At the r²SCAN ΔSCF on r²SCAN+rVV10 geometries level, a surface Ti atom (bonded to 5 N, and to N of the adsorbate; 0.2 Å above the adsorbate-free surface's top heavy atom) beside the adsorbed product of the step Hf(NEtMe)4 → Hf(NEtMe)3* + NEtMe* on clean TiN(100) (surface coverage 0.86 nm⁻²) (remark: its lab check passed, but had no case like this; its calibration, in a metal, may not carry over; the product may have lower forms) shows an EB(Ti 2p3/2) (EF = 0, calibrated to one experimental line) of 455.25 eV.
According to RPBE ΔSCF on r²SCAN+rVV10 geometries, a surface Ti atom (bonded to 8 Si, and to N of the adsorbate; 0.1 Å above the adsorbate-free surface's top heavy atom) beside intact adsorbed SiMe2(NMe2)2 on TiSi2(001) (Strukturbericht C54, clean surface) (surface coverage 0.64 nm⁻²) (remark: its lab check passed, but had no case like this; the thin slab distorts; the surface is metastable, as it has a lower form; its calibration, in a metal, may not carry over) has an EB(Ti 2p3/2) (EF = 0, calibrated to one experimental line) of 454.08 eV.
According to PBEsol ΔSCF on r²SCAN+rVV10 geometries, a surface Ti atom (bonded to F and 4 O; 1.4 Å below the surface's top heavy atom; one of 6 alike) of fluorinated anatase TiO2(001), with 4.7 terminal F per nm² (remark: its lab check passed, but had no case like this; the real surface's full reconstruction is left out; its calibration, in a metal, may not carry over; less sure for a transition metal in a compound) has a Ti 2p3/2 BE (vs. E_vac, one-point calibration to experiment) of 463.89 eV.